1. ordered Hf$_{0.8}$Zr$_{0.2}$S$_{0.8}$Se$_{1.2}$ in Cm, No. 8, 2D sheet, 1 layer: DFT (LDA) valence band maximum below the vacuum level 6.0 eV
2. Cs2TeCl4Br2 in I4/mmm, (100) surface, 7.5 Å film: HSEsol valence band maximum below the vacuum level 6.9 eV
3. Au1 Cs1 H3 in I4/mmm, No. 139, (1 0 0) facet, 12.5 Å film: DFT-HSE06 valence band maximum below the vacuum level 5.8 eV
4. Cl2 F1 Rb1 in Cm, No. 8, (0 1 0) facet, 9.2 Å film: DFT (LDA) valence band maximum below the vacuum level 6.2 eV
5. Pb2 S1 Se2 Sn1 in P$\bar{3}$m1, No. 164, (11$\bar{2}$0) facet, 4.2 Å film: DFT-PBEsol valence band maximum below the vacuum level 4.6 eV
6. Br3 Fe1 Tl1 in Pnma, No. 62, (0 0 1) facet, 7.5 Å film: DFT-HSE06 valence band maximum below the vacuum level 6.5 eV
7. Mn1 O6 Pb1 Te1 in P312, No. 149, (11$\bar{2}$0) facet, 10.2 Å film: DFT-r2SCAN (remark: not the ground state) valence band maximum below the vacuum level 6.6 eV
8. Fe1 O6 Pb2 Ta1 in I4/m, No. 87, (1 0 0) facet, 5.6 Å film: DFT-PBEsol (remark: not the ground state) valence band maximum below the vacuum level 3.9 eV
9. P2 Pd1 S6 in C2, No. 5, 2D sheet, 2 layers: rVV10 valence band maximum below the vacuum level 6.3 eV
10. RbLiPdF6 in P312, (11-20) surface, 10.5 Å film: r2SCAN+D3(BJ)-ATM valence band maximum below the vacuum level 7.6 eV
11. Al1 Bi1 Ni2 Ti2 in I$\bar{4}$2d, No. 122, (1 1 0) facet, 4.1 Å film: DFT-r2SCAN valence band maximum below the vacuum level 4.0 eV
12. B1 Ba1 Cu1 Se3 in C2/m, No. 12, (0 0 1) facet, 7.1 Å film: vdW-DF valence band maximum below the vacuum level 4.2 eV
13. Ac1 B1 Li2 S4 in I$\bar{4}$2m, No. 121, (1 0 0) facet, 12.6 Å film: DFT-PBEsol valence band maximum below the vacuum level 6.0 eV
14. ordered In$_{0.5}$Ga$_{0.5}$Se$_{0.5}$Te$_{0.5}$, 2D sheet: DFT-PBEsol (remark: doubtful) valence band maximum below the vacuum level 5.2 eV
15. ordered In$_{0.8}$Ga$_{0.2}$P$_{0.6}$As$_{0.4}$ in Imm2, No. 44, (1 0 0) facet, 4.1 Å film: HSEsol valence band maximum below the vacuum level 5.8 eV
16. Pb1 Se1 Sn4 Te4 in I4/mmm, No. 139, (1 0 0) facet, 4.4 Å film: DFT-r2SCAN valence band maximum below the vacuum level 4.8 eV
17. Ca1 Mg1 P2 Sr1 in Cmc2$_1$, No. 36, (0 1 0) facet, 8.2 Å film: DFT-r2SCAN valence band maximum below the vacuum level 2.9 eV
18. ordered Hf$_{0.75}$Ti$_{0.25}$SSe, Te-on-S substitution (site 4 of 4) in a sheet, 1 in 12: DFT-PBEsol valence band maximum below the vacuum level 5.5 eV
19. K6 O2 Se1 in P$\bar{3}$1m, No. 162, (11$\bar{2}$0) facet, 13.8 Å film: DFT-r2SCAN valence band maximum below the vacuum level 2.0 eV
20. ordered GaAs$_{0.5}$Sb$_{0.5}$ in Pmn2$_1$, No. 31, (1 0 0) facet, 8.3 Å film: DFT-r2SCAN valence band maximum below the vacuum level 5.0 eV
21. ordered In$_{0.6}$Ga$_{0.4}$P$_{0.4}$Sb$_{0.6}$ in R3m, No. 160, (11$\bar{2}$0) facet, 4.3 Å film: HISS+SOC valence band maximum below the vacuum level 5.6 eV
22. Hg3Zn2Te5 in C2, (100) surface, 20.0 Å film: HISS valence band maximum below the vacuum level 5.9 eV
23. Mg1 N2 Zn2 in P$\bar{3}$m1, No. 164, (11$\bar{2}$0) facet, 9.9 Å film: DFT (LDA) valence band maximum below the vacuum level 4.7 eV
24. Cu1 La1 Se3 Sr1 in P2$_1$/m, No. 11, (0 1 0) facet, 10.3 Å film: optB88-vdW valence band maximum below the vacuum level 4.9 eV
25. CsInBr3 in P-1, (001) surface, 8.7 Å film: DFT-r2SCAN valence band maximum below the vacuum level 5.9 eV
26. Ba1 F4 Mg1, thin film exposing the (010) face, about 7 Å thick, with H for the outermost F: DFT-HSE06 valence band maximum below the vacuum level 6.2 eV
27. As1 P1 in P2$_1$/m, No. 11, 2D sheet, 3 layers: vdW-DF2 valence band maximum below the vacuum level 5.2 eV
28. Sr2ScNbO6 in P21/c, (010) surface, 11.4 Å film: DFT-r2SCAN valence band maximum below the vacuum level 6.1 eV
29. Os1 P4 Ru1 in P2/m, No. 10, (1 1 0) facet, 5.0 Å film: HSEsol+SOC valence band maximum below the vacuum level 5.1 eV
30. As1 B4 P2 Sb1 in Cm, No. 8, (0 1 0) facet, 8.4 Å film: DFT-HSE06 valence band maximum below the vacuum level 5.7 eV
31. O5 V2 in C2/m, No. 12, 2D sheet, 2 layers: optB86b-vdW valence band maximum below the vacuum level 8.9 eV
32. ordered Mg$_{0.5}$Hg$_{0.25}$Zn$_{0.25}$Te in P3m1, No. 156, (11$\bar{2}$0) facet, 11.2 Å film: DFT-r2SCAN valence band maximum below the vacuum level 5.6 eV